DFT results

* diamond cubic silicon [Fd-3m], substitutional B atom adjacent to interstitial C, charge 0, spin 1/2, about C2v symmetry, nucleus: Si with 4 Si at 2.34 to 2.36 Å, 6.57 Å from the atom with the most spin, mean of 4 alike: HSE06 (remark: rough, as it's sensitive to the k-mesh; the isotropic part lacks core polarization) principal ²⁹Si hyperfine value (smallest in size) -4.88 MHz, principal ²⁹Si hyperfine value (middle in size) -5.18 MHz, principal ²⁹Si hyperfine value (largest in size) -6.28 MHz